- Ir2NiBa (space group R3m): r2SCAN mass density 10.65 g/cm3, formation energy with respect to competing phases 65 meV/atom, atomisation energy per atom 5.44 eV/atom, DOS at EF 0.65 per eV per atom
- Mn2BaF6 (space group P-31m): r²SCAN+U heat of formation -3.35 eV/atom